When the gas-phase reaction MoCl(NMe2)4 → MoCl(NMe2)3 + NMe2 is calculated with r²SCAN-D4//PBE0-D3(BJ) (remark: not checked against measurements), the BDE at 298 K is 195.3 kJ/mol.

When the gas-phase reaction InEtCl2 → InEtCl + Cl is calculated with r²SCAN-D4//PBE0-D3(BJ) (remark: not checked against measurements), the BDE at 298 K is 372.6 kJ/mol.